| Crystal | System | Method | Theoretical band gap [eV] | experiment |
|---|---|---|---|---|
| sphalerite zinc(II) selenide | biaxially strained by -2.4% in the (001) plane | rSCAN | 1.9 | unstrained ZnSe (zincblende, F-43m): band gap 2.7 eV (298 K) |